substitutional Al on the Zr site with a paired O vacancy at the 180° domain boundary on the (010) plane in polar Pca2₁ ZrO2 (for a complex in the +1 charge state at (0, 0, 0) and (0.25, -0.25, 0.25) of the nonpolar parent cell, 3-fold oxygen site, one complex per 54 Å² of Pbca-like wall, tetragonal distortion inverted, polar layers in registry) was studied in r²SCAN+rVV10, where its d_min(Al) at the lowest-energy domain-wall site equals 1.83 angstrom, its QB(Al), lowest-energy site at the wall equals 2.59 e, its minimum Al bond length in the lower-energy domain equals 1.83 angstrom and its Bader partial charge of the aluminum atom in its preferred domain equals 2.59 e.